Compound, System, Method, Remark, Mean d_Hf-O to the surface prior to the kick [Å], Mean d_Hf-F to the surface prior to the kick [Å], F–Hf bond length to the surface before the recoil [Å], "d(Hf-F) within the group, prior to the kick [Å]", Q_Bader(group) before recoil [e], Bader charge on the kicked Hf atom before the kick [e]
"F-modified a-HfO2 (O → 2 F, 10.0 per nm²), initially bare", "recoil ejection of HfF from the surface, kick along the outward normal to the group HfF as a whole with ligands that it shared with its neighbours, which has 5 Hf-O, 2 Hf-F and 1 F-Hf bonds to the surface and whose Hf lies 3.97 Å below the highest atom, 1.19 nm² cell at 0 K", DFT (r2SCAN), a learned potential made the glass, 2.12, 2.45, 2.08, 2.09, 1.95, 2.66